Calculated properties

triclinic Sr4ZrN4 (P-1) by r²SCAN shifted to the HSE06 gap → RI (long-wavelength limit) 2.35, high-frequency relative permittivity 5.55, refractive index at 589 nm 2.57, long-wavelength birefringence 0.061, optical birefringence at 589 nm 0.117, photon energy at which the direct absorption coefficient reaches 1 μm⁻¹ 2.49 eV
hexagonal NiNb4S8 (P63/mmc) by DFT-HSE06 → calculated energy band gap 0.00 eV